DFT results

Formula	Space group	Method	Shear modulus (Hill average) [GPa]	Young's modulus (Hill average) [GPa]	Elastic constant C11 [GPa]	Elastic constant C12 [GPa]	Elastic constant C13 [GPa]	Elastic constant C33 [GPa]
Fe4CoAl5	P4/mmm	EAM (force field)	38.95	102.0	114.3	78.32	77.23	108.7